Computed values

When a Ga interstitial defect in baddeleyite (zirconia) (in the lowest form on its migration path) is calculated with HSE06 (remark: a rival form or path lies close; not checked against measurements), the lowest of the three principal elastic dipole components, charge +1, Fermi level pinned to the VBM (positive = lattice dilation) is 8.7 eV, the intermediate principal value of the force dipole tensor (elastic dipole, positive for dilation of the crystal) in the +1 charge state, E_F at the valence band top is 16.9 eV and the P_1 in the +1 charge state for E_F = E_v (elastic dipole principal values ordered P_1 ≥ P_2 ≥ P_3, positive for dilatation of the crystal) is 20.5 eV.
We ran RPBE//r2SCAN+rVV10 on initially unpassivated iridium (111) surface with nitrogen adsorbed to an areal density of 11.8 atoms/nm² (0.76 nm² cell) (remark: r2SCAN+rVV10 missed its lab check on level shifts) and found that its work function (WF) is 6.38 eV and its shift in work function (ΔΦ) caused by the surface modification is 1.02 eV.